DFT results

Nb6C5As (P-31m, no. 162)
functional: DFT-PBEsol
volume per atom: 12.0 Å3/atom

NbAlF8 (Amm2, no. 38)
functional: SevenNet-0 (machine-learned potential)
volume per atom: 15.6 Å3/atom

K2SiS3 (C2/m)
functional: DFT-PBEsol
wavenumber of the lowest-lying optical phonon at the Brillouin zone centre (negative if imaginary): 38.12 cm-1
mean electronic dielectric constant ε∞: 3.582
long-wavelength refractive index n∞ averaged over polarisation directions: 1.893

CuPt5Co4 (P4/mmm, no. 123)
functional: DFT (LDA)
magnetic moment: 0.89 Bohr magnetons per atom

double perovskite BiCuCs2Cl6
functional: DFT-HSE06
theoretical min. direct gap: 3.182 eV

TiLi2Ag2S4 (I-42m, no. 121)
functional: DFT-PBEsol
static dielectric constant: 8.1

Pd4MnSc5 (P4/mmm, no. 123), spins alternating (001) planes
functional: DFT-HSE06
remark: doubtful
maximum local spin moment: 3.909 μB

ordered Sn0.2Ge0.8Te (Cm, no. 8), -2% uniaxial strain along [100]
functional: DFT-PBEsol
maximum first-shell bond length around tellurium: 3.283 angstrom
average strain perpendicular to the loading direction: 1.010 %

Rh4FeSi2 (R-3m, no. 166)
functional: BLYP
electronic density of states near the Fermi level (within about 0.2 eV): 0.329 states/eV per atom
spin polarization near the Fermi level: 5.49 %
maximum local spin moment: 2.974 μB

B7PAs2Sb4 (R3m, no. 160)
functional: PET-OMAD-S (machine-learned potential)
volume per atom: 15.7 Å3/atom

Ga2Mn5Ge (I-4m2, no. 119), +1% biaxial strain in the (001) plane
functional: DFT-HSE06
remark: not the ground state
theoretical Eg: 0.00 eV

WV3C4 (P4/mmm, no. 123)
functional: DFT-HSE06
bulk elastic modulus: 359 GPa

Al5Ni4Co (P3m1, no. 156)
functional: DFT-PBEsol
a: 2.710 angstrom
c-axis lattice parameter: 19.62 angstrom
D_calc: 5.704 g/cm^3
⟨dNN⟩: 2.418 angstrom
shortest center-to-vertex distance in the Ni coordination polyhedron: 2.399 angstrom
maximum first-shell bond length around nickel: 2.710 angstrom

Ga3In3N3PAs2 (P1, no. 1), at 3 GPa
functional: DFT-PBEsol
volume per atom: 17.8 Å3/atom

Au2UBa2S5 (C2/m, no. 12)
functional: optB88-vdW+U+SOC
hole effective mass (harmonic mean over directions): 0.645 m₀
maximum local spin moment: 1.694 μB
largest magnitude of the atomic orbital moment μL: 2.022 μB

Sc3AsS3 (P2_1/m, no. 11)
functional: DFT-HSE06
enthalpy of formation: -1.93 eV/atom